Calculated properties

Ti3WIr2 (space group P4/mmm) by DFT-r2SCAN => D(E_F) 0.59 per eV per atom
Sr2Pt3CuSi4 (space group P-4m2) by DFT-r2SCAN => D(E_F) 0.41 per eV per atom
Y4CoPd3 (space group P4/mmm) by DFT-r2SCAN => D(E_F) 0.56 per eV per atom
Ta2Nb3Ru2 (space group C2/m) by DFT-r2SCAN => D(E_F) 0.51 per eV per atom
TiNbAs2 (space group P-3m1) by DFT-r2SCAN => D(E_F) 0.46 per eV per atom
Zr2TaSe6 (space group C2/m) by r²SCAN+rVV10 => D(E_F) 0.31 per eV per atom
LaHf2Sn (space group Cmcm) by DFT-r2SCAN => D(E_F) 0.54 per eV per atom
Ca2Mg (space group I4/mmm) by DFT-r2SCAN => D(E_F) 0.94 per eV per atom
Mg4GaBi2 (space group P1) by DFT-r2SCAN => D(E_F) 0.16 per eV per atom
MnNi4 (space group Immm) by DFT-r2SCAN => D(E_F) 0.69 per eV per atom
La2NiPd3As4 (space group P-4m2) by DFT-r2SCAN => D(E_F) 0.33 per eV per atom
HfIrGe (space group P-62m) by DFT-r2SCAN => D(E_F) 0.52 per eV per atom